{"formula": "Pca21-phase HfO2 doped with 3.12% La and 3.12% Gd (cation-site basis) and containing 1.56% compensating O vacancies (O-site basis)", "case": "stress-free cell, one SQS of composition Hf30LaGdO63, uniform +P to -P reversal, polar ↔ spacer layers", "xc": "DFT (LDA)", "remark": "not checked against measurements", "energy of the switched state relative to the initial state, with the dopant sites unchanged [meV per formula unit]": 21.1, "half of the polarisation reversal 2P_s along the c-axis [μC/cm2]": 51.0}
{"formula": "polar orthorhombic (Pca21) Hf0.5Zr0.5O2 with Gd on 6.25% of the cation sites and compensating vacancies on 1.56% of the O sites", "case": "(001) film at 0% biaxial strain, one quasi-random Hf15Zr15Gd2O63 cell, uniform polarization reversal with the polar and spacer layers swapping roles", "xc": "DFT (r2SCAN)", "remark": "not checked against measurements", "energy of the switched state relative to the initial state, with the dopant sites unchanged [meV per formula unit]": 18.3, "half of the polarisation reversal 2P_s along the c-axis [μC/cm2]": 46.2}
{"formula": "polar orthorhombic (Pca21) Hf0.5Zr0.5O2 with Nb on 6.25% of the cation sites and N on 3.12% of the anion sites", "case": "stress-free, one quasi-random Hf15Zr15Nb2O62N2 cell, uniform polarization reversal with the polar and spacer layers swapping roles", "xc": "r2SCAN+rVV10", "remark": "not checked against measurements", "energy of the switched state relative to the initial state, with the dopant sites unchanged [meV per formula unit]": 2.0, "half of the polarisation reversal 2P_s along the c-axis [μC/cm2]": 54.7}
{"formula": "polar o-ZrO2 co-doped on the cation sublattice with Sc (3.12%) and Ta (3.12%)", "case": "stress-free cell, one SQS of composition Zr30ScTaO64, uniform +P to -P reversal, polar ↔ spacer layers", "xc": "r2SCAN+rVV10", "remark": "not checked against measurements", "energy of the switched state relative to the initial state, with the dopant sites unchanged [meV per formula unit]": -0.3, "half of the polarisation reversal 2P_s along the c-axis [μC/cm2]": 53.6}
{"formula": "magnesium-doped HfO2 in the polar Pca2_1 phase, Mg on 3.12% of cation sites with compensating V_O on 1.56% of O sites", "case": "(111) film, +1% biaxial strain, Hf31MgO63 SQS cell, homogeneous polarization switching with polar and spacer layers interchanged", "xc": "r2SCAN+rVV10", "remark": "not checked against measurements", "energy of the switched state relative to the initial state, with the dopant sites unchanged [meV per formula unit]": 14.5, "half of the polarisation reversal 2P_s along the c-axis [μC/cm2]": 48.7, "spontaneous polarisation normal to the film surface, P_s,⊥ [μC/cm2]": 28.1}
{"formula": "nickel-doped HfO2 in the polar Pca2_1 phase, Ni on 6.25% of cation sites with compensating V_O on 3.12% of O sites", "case": "stress-free cell, one SQS of composition Hf30Ni2O62, uniform +P to -P reversal, polar ↔ spacer layers", "xc": "DFT (r2SCAN)", "remark": "not checked against measurements", "energy of the switched state relative to the initial state, with the dopant sites unchanged [meV per formula unit]": 33.1, "half of the polarisation reversal 2P_s along the c-axis [μC/cm2]": 44.2}
{"formula": "lead-doped Hf0.5Zr0.5O2 in the polar Pca2_1 phase, Pb on 3.12% of cation sites with compensating V_O on 1.56% of O sites", "case": "stress-free cell, one SQS of composition Zr16Hf15PbO63, uniform +P to -P reversal, polar ↔ spacer layers", "xc": "DFT-PBEsol", "remark": "not checked against measurements", "energy of the switched state relative to the initial state, with the dopant sites unchanged [meV per formula unit]": 23.7, "half of the polarisation reversal 2P_s along the c-axis [μC/cm2]": 50.3}
{"formula": "polar orthorhombic (Pca21) ZrO2 with La on 3.12% of the cation sites and Nb on 3.12% of the cation sites", "case": "stress-free, one quasi-random Zr30LaNbO64 cell, uniform polarization reversal with the polar and spacer layers swapping roles", "xc": "DFT-PBEsol", "remark": "not checked against measurements", "energy of the switched state relative to the initial state, with the dopant sites unchanged [meV per formula unit]": 0.3, "half of the polarisation reversal 2P_s along the c-axis [μC/cm2]": 53.3}
{"formula": "Al-doped polar orthorhombic HfO2 (Pca2₁) with Al on 12.5% of cation sites, compensating vacancies on 3.12% of O sites, and the dopants filling adjacent cation planes normal to b in turn", "case": "polarization flipped uniformly in a stress-free Hf28Al4O62 cell, polar layers and nonpolar spacers trading roles", "xc": "DFT (LDA)", "remark": "not checked against measurements; includes an atom's hop to another site", "energy of the switched state relative to the initial state, with the dopant sites unchanged [meV per formula unit]": -0.1, "half of the polarisation reversal 2P_s along the c-axis [μC/cm2]": 55.2}
{"formula": "polar orthorhombic (Pca21) HfO2 with 12.5% Ce on the cation sites, the dopants clustered on neighbouring sites", "case": "polarization flipped uniformly in a stress-free Hf28Ce4O64 cell, polar layers and nonpolar spacers trading roles", "xc": "DFT (LDA)", "remark": "not checked against measurements", "energy of the switched state relative to the initial state, with the dopant sites unchanged [meV per formula unit]": 10.0, "half of the polarisation reversal 2P_s along the c-axis [μC/cm2]": 49.6}
{"formula": "polar o-Hf0.5Zr0.5O2 co-doped on the cation sublattice with La (6.25%) and Ta (6.25%)", "case": "stress-free cell, one SQS of composition Hf14Zr14La2Ta2O64, uniform +P to -P reversal, polar ↔ spacer layers", "xc": "DFT-PBEsol", "remark": "not checked against measurements", "energy of the switched state relative to the initial state, with the dopant sites unchanged [meV per formula unit]": -3.9, "half of the polarisation reversal 2P_s along the c-axis [μC/cm2]": 52.4}
{"formula": "polar orthorhombic (Pca21) HfO2 with Si on 6.25% of the cation sites and uncompensated vacancies on 3.12% of the O sites", "case": "stress-free, one quasi-random Hf30Si2O62 cell, uniform polarization reversal with the polar and spacer layers swapping roles", "xc": "DFT (r2SCAN)", "remark": "not checked against measurements", "energy of the switched state relative to the initial state, with the dopant sites unchanged [meV per formula unit]": 47.1, "half of the polarisation reversal 2P_s along the c-axis [μC/cm2]": 39.9}
{"formula": "Sb-doped wurtzite GaN with Sb on 4.17% of cation sites", "case": "zero stress, one Ga46Sb2N48 SQS supercell, coherent switching path through the planar layered-hexagonal structure", "xc": "DFT (LDA)", "remark": "not checked against measurements", "energy of the switched state relative to the initial state, with the dopant sites unchanged [meV per formula unit]": 0.0, "half of the polarisation reversal 2P_s along the c-axis [μC/cm2]": 131.3}
{"formula": "polar orthorhombic HfO2 containing Sn on 3.12% of cation sites and uncompensated V_O on 1.56% of O sites", "case": "stress-free cell, one SQS of composition Hf31SnO63, uniform +P to -P reversal, polar ↔ spacer layers", "xc": "DFT (r2SCAN)", "remark": "not checked against measurements", "energy of the switched state relative to the initial state, with the dopant sites unchanged [meV per formula unit]": 19.3, "half of the polarisation reversal 2P_s along the c-axis [μC/cm2]": 49.3}
{"formula": "polar orthorhombic (Pca21) HfO2 with Al on 6.25% of the cation sites and compensating vacancies on 1.56% of the O sites", "case": "(111) film at -1% biaxial strain, one quasi-random Hf30Al2O63 cell, uniform polarization reversal with the polar and spacer layers swapping roles", "xc": "DFT (LDA)", "remark": "not checked against measurements", "energy of the switched state relative to the initial state, with the dopant sites unchanged [meV per formula unit]": 20.2, "half of the polarisation reversal 2P_s along the c-axis [μC/cm2]": 47.4}
{"formula": "polar o-Hf0.5Zr0.5O2 with 6.25% of the cations replaced by Ge", "case": "(111) film, 0% biaxial strain, Hf15Zr15Ge2O64 SQS cell, homogeneous polarization switching with polar and spacer layers interchanged", "xc": "r2SCAN+rVV10", "remark": "not checked against measurements", "energy of the switched state relative to the initial state, with the dopant sites unchanged [meV per formula unit]": 0.1, "half of the polarisation reversal 2P_s along the c-axis [μC/cm2]": 44.5, "spontaneous polarisation normal to the film surface, P_s,⊥ [μC/cm2]": 26.0}
{"formula": "polar orthorhombic (Pca21) Hf0.5Zr0.5O2 with La on 3.12% of the cation sites and Ta on 3.12% of the cation sites", "case": "stress-free, one quasi-random Hf15Zr15LaTaO64 cell, uniform polarization reversal with the polar and spacer layers swapping roles", "xc": "DFT (LDA)", "remark": "not checked against measurements", "energy of the switched state relative to the initial state, with the dopant sites unchanged [meV per formula unit]": -0.8, "half of the polarisation reversal 2P_s along the c-axis [μC/cm2]": 55.6}
{"formula": "polar o-Hf0.5Zr0.5O2 co-doped on the cation sublattice with Gd (6.25%) and Ta (6.25%)", "case": "stress-free cell, one SQS of composition Hf14Zr14Gd2Ta2O64, uniform +P to -P reversal, polar ↔ spacer layers", "xc": "DFT (LDA)", "remark": "not checked against measurements", "energy of the switched state relative to the initial state, with the dopant sites unchanged [meV per formula unit]": -2.6, "half of the polarisation reversal 2P_s along the c-axis [μC/cm2]": 56.1}
{"formula": "cation–anion codoped Pca2₁ Hf0.5Zr0.5O2 (Ta on 3.12% of cation sites, N on 1.56% of anion sites)", "case": "stress-free cell, one SQS of composition Zr16Hf15TaO63N, uniform +P to -P reversal, polar ↔ spacer layers", "xc": "DFT (LDA)", "remark": "not checked against measurements", "energy of the switched state relative to the initial state, with the dopant sites unchanged [meV per formula unit]": 7.0, "half of the polarisation reversal 2P_s along the c-axis [μC/cm2]": 57.1}
{"formula": "Pca21-phase ZrO2 doped with 3.12% Y and 3.12% Ga (cation-site basis) and containing 1.56% compensating O vacancies (O-site basis)", "case": "unstressed, one Zr30YGaO63 SQS, uniform polarization inversion, polar → tetragonal → reversed polar", "xc": "DFT-PBEsol", "remark": "not checked against measurements", "energy of the switched state relative to the initial state, with the dopant sites unchanged [meV per formula unit]": 20.3, "half of the polarisation reversal 2P_s along the c-axis [μC/cm2]": 43.6}
{"formula": "polar orthorhombic (Pca21) Hf0.75Zr0.25O2 with uncompensated vacancies on 3.12% of the O sites", "case": "stress-free, one quasi-random Hf24Zr8O62 cell, uniform polarization reversal through the tetragonal structure", "xc": "DFT-PBEsol", "remark": "not checked against measurements", "energy of the switched state relative to the initial state, with the dopant sites unchanged [meV per formula unit]": 0.5, "half of the polarisation reversal 2P_s along the c-axis [μC/cm2]": 55.8}
{"formula": "polar o-Hf0.5Zr0.5O2 co-doped on the cation sublattice with Lu (12.5%) and Nb (12.5%)", "case": "stress-free cell, one SQS of composition Hf12Zr12Lu4Nb4O64, uniform +P to -P reversal, polar ↔ spacer layers", "xc": "DFT (r2SCAN)", "remark": "not checked against measurements", "energy of the switched state relative to the initial state, with the dopant sites unchanged [meV per formula unit]": -5.2, "half of the polarisation reversal 2P_s along the c-axis [μC/cm2]": 51.2}
{"formula": "polar orthorhombic (Pca21) ZrO2 with La on 6.25% of the cation sites, Ge on 3.12% of the cation sites and compensating vacancies on 1.56% of the O sites", "case": "stress-free, one quasi-random Zr29La2GeO63 cell, uniform polarization reversal through the tetragonal structure", "xc": "DFT (r2SCAN)", "remark": "not checked against measurements", "energy of the switched state relative to the initial state, with the dopant sites unchanged [meV per formula unit]": 19.3, "half of the polarisation reversal 2P_s along the c-axis [μC/cm2]": 40.3}
{"formula": "polar orthorhombic (space group No. 29, Pca2_1) ZrO2 containing Mo on 12.5% of cation sites and compensating cation-site vacancies on 6.25% of cation sites", "case": "stress-free cell, one SQS of composition Zr26Mo4O64, uniform +P to -P reversal, polar ↔ spacer layers", "xc": "DFT (LDA)", "remark": "not checked against measurements", "energy of the switched state relative to the initial state, with the dopant sites unchanged [meV per formula unit]": 5.0, "half of the polarisation reversal 2P_s along the c-axis [μC/cm2]": 50.4}
{"formula": "polar orthorhombic (Pca21) ZrO2 with Al on 3.12% of the cation sites and F on 1.56% of the anion sites", "case": "stress-free, one quasi-random Zr31AlO63F cell, uniform polarization reversal with the polar and spacer layers swapping roles", "xc": "DFT-PBEsol", "remark": "not checked against measurements", "energy of the switched state relative to the initial state, with the dopant sites unchanged [meV per formula unit]": 15.2, "half of the polarisation reversal 2P_s along the c-axis [μC/cm2]": 50.0}
{"formula": "polar o-ZrO2 co-doped on the cation sublattice with Gd (6.25%) and Ta (6.25%)", "case": "unstressed, one Zr28Gd2Ta2O64 SQS, uniform polarization inversion, polar → tetragonal → reversed polar", "xc": "r2SCAN+rVV10", "remark": "not checked against measurements", "energy of the switched state relative to the initial state, with the dopant sites unchanged [meV per formula unit]": -4.2, "half of the polarisation reversal 2P_s along the c-axis [μC/cm2]": 52.9}
{"formula": "polar o-Hf0.25Zr0.75O2 with 6.25% of the cations replaced by Ge", "case": "stress-free cell, one SQS of composition Zr23Hf7Ge2O64, uniform +P to -P reversal, polar ↔ spacer layers", "xc": "r2SCAN+rVV10", "remark": "not checked against measurements", "energy of the switched state relative to the initial state, with the dopant sites unchanged [meV per formula unit]": 0.6, "half of the polarisation reversal 2P_s along the c-axis [μC/cm2]": 43.5}
{"formula": "polar orthorhombic (Pca21) HfO2 with Sn on 3.12% of the cation sites and uncompensated vacancies on 3.12% of the O sites", "case": "stress-free, one quasi-random Hf31SnO62 cell, uniform polarization reversal with the polar and spacer layers swapping roles", "xc": "DFT (r2SCAN)", "remark": "not checked against measurements", "energy of the switched state relative to the initial state, with the dopant sites unchanged [meV per formula unit]": 22.4, "half of the polarisation reversal 2P_s along the c-axis [μC/cm2]": 47.9}
{"formula": "Cr-doped wurtzite AlN with Cr on 41.7% of cation sites", "case": "zero stress, one Al28Cr20N48 SQS supercell, coherent switching path through the planar layered-hexagonal structure", "xc": "DFT-PBEsol", "remark": "not checked against measurements; an electronic state is unsure; a structure has almost no gap, so the k-mesh may be too coarse", "energy of the switched state relative to the initial state, with the dopant sites unchanged [meV per formula unit]": -2.5}
{"formula": "aluminum-doped Hf0.5Zr0.5O2 in the polar Pca2_1 phase, Al on 6.25% of cation sites with compensating V_O on 1.56% of O sites", "case": "(111) film, 0% biaxial strain, Hf15Zr15Al2O63 SQS cell, homogeneous polarization switching with polar and spacer layers interchanged", "xc": "r2SCAN+rVV10", "remark": "not checked against measurements", "energy of the switched state relative to the initial state, with the dopant sites unchanged [meV per formula unit]": 22.9, "half of the polarisation reversal 2P_s along the c-axis [μC/cm2]": 41.2, "spontaneous polarisation normal to the film surface, P_s,⊥ [μC/cm2]": 24.0}
{"formula": "polar o-ZrO2 with 12.5% of the cations replaced by Sn", "case": "stress-free cell, one SQS of composition Zr28Sn4O64, uniform +P to -P reversal, polar ↔ spacer layers", "xc": "r2SCAN+rVV10", "remark": "not checked against measurements", "energy of the switched state relative to the initial state, with the dopant sites unchanged [meV per formula unit]": 0.4, "half of the polarisation reversal 2P_s along the c-axis [μC/cm2]": 47.9}
{"formula": "cadmium-doped HfO2 in the polar Pca2_1 phase, Cd on 3.12% of cation sites with compensating V_O on 1.56% of O sites", "case": "stress-free cell, one SQS of composition Hf31CdO63, uniform +P to -P reversal, polar ↔ spacer layers", "xc": "DFT (r2SCAN)", "remark": "not checked against measurements", "energy of the switched state relative to the initial state, with the dopant sites unchanged [meV per formula unit]": 14.6, "half of the polarisation reversal 2P_s along the c-axis [μC/cm2]": 49.2}